Cd2SSe (space group R3m), neutral Cd vacancy (next to 3 S and 1 Se), 28-atom cell, from the pure elements
functional: DFT (PBEsol)
defect formation enthalpy ΔH_f: 3.7 eV

Hg₃STe₂ (space group P3m1, trigonal), (11-20)-oriented surface, 8.9 Å film
functional: HSE06+D3(BJ)
remark: doubtful: the cells may differ in a second way, such as a distortion that only some of them made, so their differences needn't come from the stated change
ionization potential (IP): 5.5 eV

TiSSe (space group R3m), sheet, 3 layers
functional: DFT-LDA
remark: doubtful
ionization potential (IP): 6.2 eV

TaW₂C₃ (space group P-6m2, hexagonal)
functional: PET-OMat-S (machine-learned potential)
Hill-averaged shear modulus G_H: 220.6 GPa
aggregate Young's modulus Y (VRH): 545.0 GPa
elastic stiffness constant C11: 615.0 GPa
elastic stiffness constant C12: 184.6 GPa
elastic stiffness constant C13: 181.6 GPa
elastic stiffness constant C33: 774.3 GPa

CoWP (space group Pnma, orthorhombic), (0 0 1)-oriented surface, 10.0 Å film
functional: DFT (PBEsol)
remark: doubtful: the average over energy may be far from the value at the Fermi level itself, and can even change the other way
average DOS within approximately ±0.2 eV of the Fermi level: 0.638 states/eV per atom

lead metagermanate (space group C2/m, monoclinic), (0 0 1)-oriented surface, 20.1 Å film
functional: DFT-LDA
electron affinity χ: 4.5 eV

Y2ScInN4 (space group R-3m)
functional: SevenNet-l3i5 (machine-learned potential)
elastic stiffness constant C44: 88.45 GPa
Voigt-Reuss-Hill Poisson ratio ν_VRH: 0.269
speed of sound (longitudinal, polycrystalline): 7.063 km/s
isotropic aggregate V_S: 3.972 km/s
θ_D from elastic constants: 552.5 K

HfZr4 (space group P-6m2), neutral Hf vacancy, 40-atom cell
functional: WC
average DOS within approximately ±0.4 eV of the Fermi level: 1.150 states/eV per atom

ordered In₀.₅Ga₀.₅N, film, in (11-20) orientation,, about 8 Å thick (on the ordered crystal's own axes)
functional: PBE0@PBE
ionization potential (IP): 6.5 eV

InGaNAs (space group P3m1, trigonal)
functional: PET-OMat-S (machine-learned potential)
volume: 20 Å³ per atom

monoclinic hafnium(IV) oxide (space group P2₁/c, monoclinic), (0 0 1)-oriented surface, 10.3 Å film
functional: DFT (PBEsol)
computed E_g: 3.7 eV
expt.: bulk HfO2 (monoclinic, P21/c): band gap 5.8 eV

AgCuAl₂ (space group R3m, rhombohedral), (11-20)-oriented surface, 7.2 Å film
functional: DFT (PBE)
average DOS within approximately ±0.2 eV of the Fermi level: 0.331 states/eV per atom

hcp Pt (space group P63/mmc), (10-10) surface, 4.8 Å film
functional: PET-MAD-S 1.6 (machine-learned potential)
surface formation energy: 1.5 J/m²
expt.: Pt (Fm-3m): mean surface energy 2.28 J/m² (polycrystal)

In2GaAlO6 (space group P-6m2), neutral Ga-on-In antisite, 30-atom cell, from the pure elements
functional: PET-OMat-S+D3(BJ) (machine-learned potential)
defect formation enthalpy ΔH_f: -0.3 eV

ordered Cd₀.₇₅Zn₀.₂₅S₀.₅Se₀.₅ (space group R3m, rhombohedral), neutral S vacancy (next to 3 Cd and 1 Zn), 32-atom cell, from the pure elements
functional: DFT (PBEsol)
defect formation enthalpy ΔH_f: 3.0 eV

tetragonal zirconium(IV) oxide, Sc incorporated on the Zr sublattice, 1 in 8
functional: WC
remark: doubtful: it includes the strain energy of another functional's geometry
substitution energy: 2.7 eV

HfSnS2Se2 (space group P3m1), neutral Sn-on-S antisite (next to 3 Sn), 24-atom cell
functional: HSEsol
remark: doubtful
net μ_spin per cell: 0.489 Bohr magnetons
largest single-site spin moment (m_max): 0.040 Bohr magnetons

ordered Ge₁.₅Si₁.₅N₄ (space group P-6, hexagonal), Al incorporated on the Ge sublattice, 8.33% Al
functional: r²SCAN+rVV10
remark: doubtful: the moment doesn't fit the electron count, so bands are partly filled on this k-mesh
net μ_spin per cell: 0.828 Bohr magnetons
largest single-site spin moment (m_max): 0.239 Bohr magnetons

C (space group R-3m), B substituting for C (site 2 of 2), 1 in 64
functional: r²SCAN+rVV10
remark: doubtful
c-axis length: 20.61 Å

antifluorite dimagnesium germanide (space group Fm-3m, cubic), In incorporated on the Ge sublattice, 1 in 16
functional: r2SCAN meta-GGA
computed largest spacing between adjacent energy levels near the Fermi level: 0.280 eV
computed occupied-unoccupied gap: 0.000 eV
expt.: undoped Mg2Ge (Fm-3m): band gap 0.57 eV

palladium monoselenide (space group P-3m1, trigonal)
functional: DFT (PBEsol)
average DOS within approximately ±0.4 eV of the Fermi level: 0.526 states/eV per atom

VMoCo2Si2 (space group Pmn21), (100) surface, 3.5 Å film
functional: DFT-LDA
remark: doubtful: it includes the strain energy of another functional's geometry
surface formation energy: 3.1 J/m²

InSbSeTe₂ (space group R3m, rhombohedral), two-dimensional crystal, 1 layer
functional: r²SCAN+D3(BJ)
remark: doubtful: it includes the strain energy of another functional's geometry
formation enthalpy: -0.2 eV atom⁻¹

silicon(IV) oxide (space group I-4, tetragonal), (1 1 0)-oriented surface, 18.8 Å film
functional: optB88-vdW
electron affinity χ: 4.4 eV
expt.: SiO2 (amorphous): electron affinity 0.9 eV (300 K, approximate)

wurtzite lithium bromide, Ag incorporated on the Li sublattice, 1 in 18
functional: HSEsol
computed largest spacing between adjacent energy levels near the Fermi level: 5.283 eV
computed occupied-unoccupied gap: 5.283 eV
expt.: undoped LiBr (NaCl structure, Fm-3m): band gap 7.6 eV

Si₂CGe (space group R3m, rhombohedral), Al incorporated on the Si sublattice (3-fold site), under +0.5% of biaxial strain in the (0001) plane (on the ordered crystal's own axes), 7.14% Al
functional: DFT (PBE)
average DOS within approximately ±0.4 eV of the Fermi level: 0.179 states/eV per atom

Ca2HfZrTe6 (space group P21/c)
functional: HSE06 hybrid DFT
remark: doubtful: it includes the strain energy of another functional's geometry
ΔH_mix relative to CaHfTe₃ (Pnma) and CaZrTe₃ (Pnma): -0.297 meV atom⁻¹

Mg₂Y Laves phase, (10-10)-oriented surface, 10.4 Å film
functional: DFT (PBEsol)
average DOS within approximately ±0.2 eV of the Fermi level: 1.185 states/eV per atom

ordered Mg₀.₅Zn₀.₅O (space group P3m1, trigonal), Y incorporated on the Mg sublattice (site 1 of 3), 1 in 9
functional: DFT (PBEsol)
a-axis length: 3.323 Å
c-axis length: 15.31 Å
doped-site bond distance d_avg, averaged over the 4 nearest neighbours: 2.154 Å
volumetric strain based on volume per atom: 2.926 %

ordered Ga₀.₅Al₀.₅P₀.₅Sb₀.₅ (space group P3m1, trigonal)
functional: CHGNet 0.3.0 (machine-learned potential)
volume: 25 Å³ per atom

K₄AgAuSb₂ (space group C2/m, monoclinic)
functional: DFT (PBE)
speed of sound (longitudinal, polycrystalline): 2.615 km/s
isotropic aggregate V_S: 1.426 km/s
θ_D from elastic constants: 144.7 K

Sn₂GeSe₆ (space group P-3m1, trigonal), Bi incorporated on the Sn sublattice, 1 in 8
functional: rev-vdW-DF2
substitution energy: 0.9 eV